Computed values

trigonal ordered In0.25Ga0.75Te (No. 156), +1.5% uniaxial strain along [1-100], other dimensions held; HSE06@PBE; theoretical energy band gap: 0.59 eV